Calculated properties

| crystal | symmetry | system | theory | remark | result |
|---|---|---|---|---|---|
| ordered Hf0.5Zr0.5O2 | Pc, no. 7 | complex formed by W substituting for Hf and a H interstitial, μ_tot(q = -1) = 2 μB, μ_tot(q = -2) = 1 μB, q = -1 in a metastable atomic configuration | DD-r2SCAN | such values missed their lab check | vertical photoluminescence energy for electron capture at charge -1 0.10 eV; Franck-Condon photoionization energy for electron release from charge -2 2.60 eV |
| titanium disilicide (TiSi2) | Fddd, no. 70 | rhodium atoms randomly occupying titanium lattice sites, concentration 36% on the titanium sublattice, 11.9 per 100 sites overall, frozen ions, orientationally averaged | PBEsol + Kubo-Greenwood | - | residual electrical resistivity 257 micro-ohm cm; ρ_res/c (c = defect concentration) 22 μΩ cm per % of sites |
| substitutional Pd at the Co site 0.7 Å below the Si-terminated CoSi2(111) surface | - | - | rev-vdW-DF2 | - | h_Pd above the clean-surface top atomic plane -0.41 Å; off-site displacement of Pd 0.28 Å; Pd–Si nearest-neighbour distance 2.44 Å; Bader effective charge of Pd -1.06 e; maximum atomic displacement d_max in the host 0.24 Å |
| Mn/Rh(110) (single adatom) | - | - | transition-state theory on RPBE with PBEsol's prefactor | the same calculation in r2SCAN+rVV10 missed its lab check on barriers; the prefactor is assumed, and may be tenfold off | Γ_ex per path for adatom exchange with a surface atom at 25 °C 7.7 s⁻¹; Γ_ex per path for adatom exchange with a surface atom at 100 °C 1600 s⁻¹; Γ_ex per path for adatom exchange with a surface atom at 250 °C 670000 s⁻¹; Γ_ex per path for adatom exchange with a surface atom at 400 °C 1.9e+07 s⁻¹ |
| silanol-terminated alpha-cristobalite SiO2 (101) surface, 4.9 OH nm⁻², all single silanols | - | etch step (*NH)3SiF + HF(g) + NH3(g) → (*NH)2SiF2 + *NH2 + NH3(g) (HF breaking the Si-N back bond, with NH3 as the proton's relay; NH in place of three of the site's O neighbours), cell area 1.63 nm² | ωB97M-V//r2SCAN+rVV10 with a CCSD(T) cluster correction | not checked against measurements | reaction energy ΔE = E(separated products) − E(separated reactants) -0.48 eV; ΔE from separated reactants to adsorbed products, prior to desorption -1.02 eV; E_des of the gaseous product 0.54 eV |
| the gas-phase reaction ZrCl3(OiPr) → ZrHCl3 + Me2CO | - | - | transition-state theory on r2SCAN-D4//PBE0-D3(BJ) | not checked against measurements; the saddle lies below the separated products; a structure keeps a stray imaginary mode | log10 k∞ (s⁻¹) at 400 °C -1.5 |
| F-43m SiGe containing 7.3×10²⁰ cm⁻³ of Mn_Si defects (3.12% of Si sites) | - | neutral dopants arranged periodically in an ordered alloy, fixed undoped r2SCAN cell, without spin-orbit interaction | TASK on r2SCAN geometries | not checked against measurements; its carriers are neither clearly free nor bound | total moment μ_tot per dopant 3.01 Bohr magnetons; atom-resolved magnetic moment M(Mn) 3.96 Bohr magnetons; magnetic moment μ_NN on the neighbors of Mn -0.53 Bohr magnetons |
| amorphous In-Zn mixed oxide with a molar In-to-Zn ratio of 5:1 | - | O atom (bonded to 3 In; 3.63 Å from the defect) at an O vacancy holding two H (charge +2; as one H on metal and a hydroxyl; the missing O was bonded to 2 In and 1 Zn; nearest metals Zn at 1.9 Å, In at 2.3 Å, In at 2.5 Å, Zn at 2.7 Å and In at 3.4 Å) | r2SCAN meta-GGA | such values missed their lab check; a learned potential made the glass | C_Q(¹⁷O) 2.54 MHz; η (EFG) 0.32 |
| H-terminated Si(111) (initially one H per surface Si) with 2.6 H atoms per nm² replaced by I | - | recoil ejection of SiI from the surface, center-of-mass impulse on SiI along the outward normal, with its Si atom 2.48 Å below the highest atom and 3 Si-Si bonds to the substrate, cell area 1.15 nm², T = 0 K | r2SCAN meta-GGA | this method missed its lab check on differences between elements' cohesive energies | rigid separation energy of neutral SiI from the surface (no atoms relaxed) 6.32 eV |
| zinc-blende aluminum arsenide | F-43m, no. 216 | Be substituting for Al, in the q = -1 charge state | r2SCAN meta-GGA | such values missed their lab check, which had only other elements; one k-point can split like atoms by about 0.3 eV | initial-state Al 2p core-level binding-energy shift relative to the perfect crystal, averaged over 3 atoms 3.9 Å from the defect center -0.35 eV; initial-state Al 2p core-level binding-energy shift relative to the perfect crystal, averaged over 9 atoms 4.0 Å from the defect center -0.35 eV |
| the reaction SiFI3* → SiFI2* + I* on Ni/Si-terminated NiSi(010) (axes b < a < c) | - | - | harmonic transition-state theory on rev-vdW-DF2 | this method missed its lab check on barriers; it probably has a faster way to split; no saddle, as the path falls straight to the products; a reactant or product has no intact minimum | lg(k_rev/s⁻¹) at 300 °C, site-normalised, unit coverages 3.3 |
| the reaction MoO2Br2* → MoO2Br* + Br* on Mo(110) precovered with 14.3 Zn per nm² | - | 1.12 nm² cell | rev-vdW-DF2 | this method missed its lab check on clean surfaces' barriers | E_a from the adsorbed reactant 0.02 eV; TS energy vs. gas-phase reactant -1.30 eV; ΔE_TS relative to the clean surface (gas-phase reference for both) 3.88 eV |